Computed values

Compound & Space group & Case & Functional & Remark & Result \\
\hline
oxygen impurity at the CSL Σ9 (221)[11̄0] symmetric tilt boundary in fcc iridium & - & most stable site, one solute atom per 0.89 nm² & r2SCAN & - & shortest O-Ir distance from the solute 2.02 angstrom; q_Bader of the O solute -0.82 e; Voronoi volume of the O solute 14.9 Å^3 \\
thermally activated (plasma-free) ALD of Al₃Ti on Al₃Ti(110) with Al termination, exposures in the order Ti(C₆H₆)₂, Al(CH₃)₂Cl, H₂ & - & doses: 10 Pa for 2 s then 100 Pa for 10 s then 100 Pa for 10 s, with 5 s purges & a mean-field microkinetic model on rev-vdW-DF2 (worse than guessing on published processes) & this model missed its lab check; the model has no sink for the precursor's carbon, so any that stays limits growth; no growth of Al3Ti, with solid TiC favoured; that may be false, as this functional puts deposition too far uphill; not yet steady & net growth per cycle of aluminum at a deposition temperature of 200 °C -0.011 atoms/nm²; net growth per cycle of titanium at a deposition temperature of 200 °C 0.00 atoms/nm² \\
non-crystalline InGaZnO₄ & - & O atom (bonded to 2 In, 1 Ga and 1 Zn; to 1 In, 1 Ga and 2 Zn without the defect; 2.35 Å from the defect) at an O vacancy (charge +2; the missing O was bonded to 1 In and 3 Zn; nearest metals Zn at 2.0 Å, In at 2.2 Å, Zn at 2.4 Å, Zn at 2.7 Å and Zn at 3.3 Å) & LAK on r2SCAN geometries & such values missed their lab check; a learned potential made the glass; includes a lasting rearrangement of the glass & ¹⁷O NMR quadrupolar coupling parameter C_Q 2.63 MHz \\
N dangling bond (backed by two Si) near the interface of Si₃N₄ on Si(001) & - & 4.1 Å into the amorphous Si3N4 from interface 2, total charge 0, reaction: N• + H2 → N-H + H & r2SCAN & one path at one site in one model; the H2 is bound to the site; the released atom ends up bonded, not free; a doubtful saddle; no saddle lies above both ends; a carrier stays in the bands, so the reacting atoms have another charge; not checked against measurements & reverse barrier 0.82 eV \\
gas-phase reaction CH3I → CH3 + I & - & - & a collision-limit estimate on ωB97M(2)//PBE0-D3(BJ) & not checked against measurements & upper-bound log10 k(p→∞) at 200 °C, with k in s⁻¹ -9.6; upper-bound log10 k(p→∞) at 300 °C, with k in s⁻¹ -5.0; upper-bound log10 k(p→∞) at 400 °C, with k in s⁻¹ -1.8 \\
amorphous Al₂O₃ surface bearing 7.2 OH groups per nm² & - & reaction O-H* + BuCHCH2 → O-(BuCHCH2·H)* (BuCHCH2 = 1-hexene), 1.11 nm² cell & r2SCAN+rVV10 & one patch of a glass that a learned potential made; the slab has a lower form & H–C bond length of the newly formed bond in the product 1.09 angstrom; C–O bond length of the newly formed bond in the product 1.46 angstrom \\
wurtzite Al₀.₆₇Sc₀.₃₃N co-doped with Ti on 4.17% of cation sites and C on 4.17% of anion sites & - & stress-free, one quasi-random Al30Sc16Ti2C2N46 cell & r2SCAN+rVV10 & - & mass density 3.420 g cm⁻³; effective polar phonon frequency for E ⊥ c 611 cm^-1; effective IR-active phonon frequency for E ∥ c 478 cm^-1 \\
gas-phase ligand exchange Mo(N(CH3)2)4 + BH3 → MoH(N(CH3)2)3 + BH2N(CH3)2 & - & - & PBE0-D3(BJ)//ωB97X-D3(BJ) & not checked against measurements & TS enthalpy at 298 K vs. separated reactants (triplet path, step 2 of 2) -111.5 kJ mol⁻¹ \\
Te–Cs pair (neutral atoms, isolated) & - & lowest electronic state found, relative to the separate atoms & scalar-relativistic LDA & not checked against measurements & energy relative to the separated atoms at R = 2.4 Å -0.295 eV; energy relative to the separated atoms at R = 2.6 Å -1.682 eV; energy relative to the separated atoms at R = 2.8 Å -2.331 eV \\
gallium zinc oxide (amorphous, 1 Ga per 1 Zn) & - & Zn atom (bonded to 5 O at 1.93 to 2.40 Å), defect-free, quenched sample 1 & HSE06 on r2SCAN geometries & such values missed their lab check; a learned potential made the glass; the sign means little, as η is near 1 & electric quadrupole interaction constant C_Q(⁶⁷Zn) 16.1 MHz \\
gaseous GeH(OH)3 & - & name: trihydroxygermane & PBE0-D3(BJ)//ωB97X-D3(BJ) & not checked against measurements; the ion is at best metastable & adiabatic electron affinity -0.24 eV; vertical detachment energy (VDE) of the anion 1.58 eV \\
B2 ScRu & Pm-3m & r2SCAN structure & r2SCAN + SOC & - & product of bulk resistivity and electron mean free path, ρ₀λ, for constant mean free path 6.62 ×10⁻¹⁶ Ω m² \\
amorphous Ta₂O₅ surface bearing 4.7 OH groups per nm² & - & reaction O-H* + Hf(MeCp)2Me(OMe) → O-Hf(MeCp)2(OMe)* + CH4 (Hf(MeCp)2Me(OMe) = methoxo(methyl)bis(methylcyclopentadienyl)hafnium), 1.27 nm² cell, gas at 10 Pa & transition-state theory on optB88-vdW//r2SCAN+rVV10 & r2SCAN+rVV10 missed its lab check on sticking probabilities; one patch of a glass that a learned potential made; the adsorbed molecule has a nearly broken bond; the slab has a lower form & base-10 logarithm of the per-site net rate in s⁻¹ at 150 °C, assuming no competing reactions 4.1; base-10 logarithm of the per-site net rate in s⁻¹ at 250 °C, assuming no competing reactions 4.1; base-10 logarithm of the per-site net rate in s⁻¹ at 350 °C, assuming no competing reactions 4.0; base-10 logarithm of the per-site net rate in s⁻¹ at 450 °C, assuming no competing reactions 3.9 \\
post-reaction complex of the ligand exchange In(CH₃)₃ + BH₃ → InH(CH₃)₂ + BH₂CH₃ in the gas phase & - & singlet & ωB97X-D3(BJ) & - & r_In–C (bond cleaved in the reaction) 3.55 angstrom; Mayer bond order for the indium–carbon bond that undergoes cleavage in the reaction 0.00; r_B–H (bond cleaved in the reaction) 1.30 angstrom; Mayer bond order for the boron–hydrogen bond that undergoes cleavage in the reaction 0.63; separation of the indium and hydrogen atoms between which the reaction forms a bond 1.97 angstrom; Mayer bond order of the In–H bond formed in the reaction 0.32 \\
Ge(001)-(2×1) with no spectator adsorbates around the reaction site & - & reaction SiH2* → SiH* + H* (decomposition of an adsorbed fragment; the group's H moves to a surface Ge atom that is bonded to its site) bridging neighbouring atoms of two dimers in one row (Ge and Sn), 2.56 nm² cell & rev-vdW-DF2//r2SCAN+rVV10 & not checked against measurements; other bonds change too; the initial surface has a lower form; the surface rearranged as it relaxed & net energy change on reaction, ΔE 0.62 eV \\
glassy Ga₂O₃ & - & one He atom, at one cell's bottleneck, in a ring of 4 Ga and 4 O atoms, centred 1.59 Å from the nearest atom of the undisturbed glass, closest contact He to O 2.06 Å & r2SCAN on r2SCAN+rVV10 geometries & not checked against measurements; a learned potential made the glass & overall permeation barrier along the optimal minimum-energy path (MEP) through the glass, referenced to the isolated gas species 1.46 eV; activation energy for diffusion, from the most stable site to the top of the easiest path through the glass 1.32 eV \\
Ru (ruthenium metal) & #194 & Au impurity on the (0001) surface, unreconstructed, with the B step (close-packed, with a triangular microfacet), on the vicinal (01-19) surface with terraces 10.5 Å wide on average, between A and B steps in turn, one Au per 8.1 Å of step, relative to Au in place of a top-layer Ru atom in the terrace's middle & RPBE on rescaled PBEsol geometries & not checked against measurements; a single point with large forces left, so relaxing it would change the energy & site energy of the solute embedded in the step edge in place of one ruthenium atom -0.20 eV; E_site (solute replacing top-layer Ru at the step foot) 1.07 eV; E_site (solute adatom attached to the step, μ_Ru = E_bulk per atom) -0.12 eV; energy of the terrace adatom site, with the extra Ru atom at its bulk chemical potential 0.23 eV \\
CH₂ on the Si(100)-(2×1):H surface, one H on every dimer atom & - & coverage 0.85 per nm², intact & r2SCAN+rVV10 & at best metastable, as a reacted form is lower in r2SCAN+rVV10; a bond of the surface opens & surface deformation energy 3.06 eV; E_def(adsorbate) 0.32 eV; interaction energy of the deformed adsorbate and surface -4.91 eV; dispersion component of the adsorption energy from the nonlocal correlation functional -0.12 eV; change in zero-point vibrational energy on adsorption 0.22 eV; ω_max of the adsorbate (harmonic) 3078 cm^-1 \\
thermal ALD of CuAl2 on Al-terminated θ-CuAl2(001) from [CuCl]3, then Al(CH3CH(CH2)CH3)3 & - & doses: 10 Pa for 2 s then 100 Pa for 10 s, with 5 s purges & a mean-field microkinetic model on RPBE//rev-vdW-DF2 (worse than guessing on published processes) & this model missed its lab check; growth from the precursor alone may be false; saturation is unsure, as dense layers rebuild the surface; no growth of CuAl2; that may be false, as this functional puts deposition too far uphill & net growth per cycle of aluminum at a deposition temperature of 100 °C 0.00 atoms/nm²; net growth per cycle of copper at a deposition temperature of 100 °C 0.00 atoms/nm²; net growth per cycle of aluminum at a deposition temperature of 200 °C 0.00 atoms/nm²; net growth per cycle of copper at a deposition temperature of 200 °C 0.00 atoms/nm²; net growth per cycle of aluminum at a deposition temperature of 300 °C 0.00 atoms/nm²; net growth per cycle of copper at a deposition temperature of 300 °C 0.0081 atoms/nm² \\
F on O's site in amorphous Ga-Zn oxide (Ga:Zn = 1:2) & - & at an O site originally bonded to Ga at 1.82 Å, Zn at 1.92 Å, Zn at 1.99 Å & r2SCAN & a learned potential made the glass; not checked against measurements; one site in one model & ΔE for filling V_O with ½F₂ (q = 0 → +1, EF = E_CBM, negative if favorable) -4.80 eV; ΔE for filling V_O with ½F₂ (q = +2 → +1, EF = E_CBM, negative if favorable) -5.53 eV \\
single-atom Zn adsorbate on the Rh(111) facet & - & - & r2SCAN+rVV10//rev-vdW-DF2 & the same calculation in rev-vdW-DF2 missed its lab check on binding energies; the slab's lower magnetic state isn't used & harmonic Gibbs free energy of adsorption at 10 Pa and 200 °C -1.16 eV; harmonic Gibbs free energy of adsorption at 10 Pa and 300 °C -0.96 eV; harmonic Gibbs free energy of adsorption at 10 Pa and 400 °C -0.76 eV \\
SiO₂/Si(110) & - & Si dangling bond (backed by three Si, a centre of the Pb family) with added H near the interface, 0.8 Å into the Si from interface 2 & r2SCAN & one site in one model; this method missed its lab check & silicon-hydrogen bond length, charge state 0 1.480 angstrom; harmonic Si-H stretching-mode wavenumber (q = 0) 2246 cm^-1; Si-H stretch wavenumber with anharmonic correction, charge 0 2183 cm^-1; harmonic ω(Si-D) at charge state 0 1616 cm^-1; anharmonically corrected Si-D stretch wavenumber for charge state 0 1583 cm^-1 \\
product complex of the gas-phase protolysis Ir(EtCp)(chd) + HI → Ir(chd)I + EtCpH & - & singlet; EtCpH: 1-ethylcyclopentadiene, chd: 1,3-cyclohexadiene & r2SCAN-D4//ωB97X-D3(BJ) & not checked against measurements & H_rel (298 K, separated reactants as zero) -62.5 kJ mol⁻¹ \\
gaseous 2-C4F6⁺ & - & doublet, cation of: hexafluoro-2-butyne & ωB97X-D3(BJ) & - & charge on each fluorine atom by Hirshfeld partitioning 0.00 e; minimum Hirshfeld charge on a single C atom 0.20 e; max. Hirshfeld charge on one C atom 0.29 e; minimum Hirshfeld spin population on any F atom 0.00; max. Hirshfeld spin on any one F atom 0.03; minimum Hirshfeld spin population on any C atom 0.01 \\
aqueous cleavage of the Ga-N bond of Ga(OH)2(H2O)-NHGa(OH)2(H2O) (a cluster model of GaN) by oxalic acid & - & 3 further explicit waters, etchant at 1 mol/L, a path on which the metal first binds the new group & ωB97M-V/SMD//B3LYP-D4 & this method missed its lab check; the vibrations don't confirm a saddle; includes the metal's uptake of water; the metal may hold too few waters; forms with a further bridge, which can be much lower, were left out & ΔE‡_el (separated reactants → TS1, Ga-O bond formation) -82.1 kJ mol⁻¹ \\
bare W(110) surface & - & surface W atom (bonded to H and 10 W, and to Cl of the adsorbate; level with the adsorbate-free surface's top heavy atom) beside reacted HfCp2Cl2 (split into C10H9ClHf (on W), H (on W) and Cl (on W)), coverage 0.88 per nm² & r2SCAN ΔSCF on r2SCAN+rVV10 geometries & its lab check passed, but had no case like this; other products may be lower & W 4f7/2 core-level binding energy relative to EF (calibrated against one experimental peak) 31.35 eV; XPS chemical shift of W 4f7/2 from the substrate component -0.04 eV; initial-state contribution to the substrate-referenced tungsten 4f7/2 binding-energy shift 0.09 eV; relaxation contribution to the W 4f7/2 chemical shift with respect to the substrate peak -0.13 eV \\
amorphous SiO2 with 4.1 OH per nm² & - & reaction WF6 → WF5* + F* at a full inhibitor layer of (dimethylamino)trimethylsilane (bound by SiMe3(NMe2) + H* → SiC3H9* + C2H7N; 2.8 per nm²), 1.45 nm² cell, gas at 10 Pa & transition-state theory on rev-vdW-DF2//r2SCAN+rVV10 & not checked against measurements; from a constrained structure, not a true saddle; includes a rearrangement of the surface; one patch of a glass that a learned potential made; the product can fall back, so it assumes a further step that takes 1 s; the slab has a lower form; with estimated vibrations & base-10 logarithm of the per-site net rate in s⁻¹ at 250 °C, assuming no competing reactions -21.7; base-10 logarithm of the per-site net rate in s⁻¹ at 400 °C, assuming no competing reactions -20.0; base-10 logarithm of the per-site net rate in s⁻¹ at 550 °C, assuming no competing reactions -19.0 \\
gaseous CF3CF=CH2 & - & name: 2,3,3,3-tetrafluoropropene & ωB97M-V//ωB97X-D3(BJ) & - & ΔE for cation relaxation from the neutral equilibrium structure -0.43 eV \\
gaseous HCOOMe & - & name: methyl formate & ωB97M-V//ωB97X-D3(BJ) & - & vertical ionization energy 11.03 eV; first adiabatic ionization energy 10.65 eV \\
LaHg3 & P63/mmc & r2SCAN structure & r2SCAN + SOC + Boltzmann transport with a constant mean free path & not checked against measurements & transverse ordinary magnetoresistance Δρ/ρ0 (three-axis mean, B × mean free path = 100 T·nm) 3.1 %; transverse ordinary magnetoresistance Δρ/ρ0 (three-axis mean, B × mean free path = 1000 T·nm) 76 %; longitudinal orbital magnetoresistance Δρ/ρ at Bℓ = 100 T nm, averaged over three axes 1.3 %; longitudinal orbital magnetoresistance Δρ/ρ at Bℓ = 1000 T nm, averaged over three axes 23 % \\
Pd at the Cu(111)/α-quartz SiO₂(0001) coincidence interface with O-terminated SiO₂ & - & one solute atom per 0.66 nm², matched at 4:1 surface cells, rotated by 0°, SiO2 strained by 2.8% and 2.8% & r2SCAN & not checked against measurements; an idealized interface, with no sites tried inside the SiO2 & solute segregation energy to the lowest-energy site from a substitutional site in bulk Cu (negative if bound) 0.01 eV \\
amorphous InGaZnO_x (In/Ga/Zn molar ratio 1/3/6) & - & Zn atom (bonded to 4 O; 2.96 Å from the defect) at an O vacancy holding one H (charge +1; as H on metal; the missing O was bonded to 1 In and 2 Zn; nearest metals Zn at 1.9 Å, In at 2.1 Å, Zn at 2.4 Å, Zn at 3.0 Å and Zn at 3.0 Å) & HSE06 on r2SCAN geometries & such values missed their lab check; a learned potential made the glass & electric quadrupole interaction constant C_Q(⁶⁷Zn) -20.0 MHz \\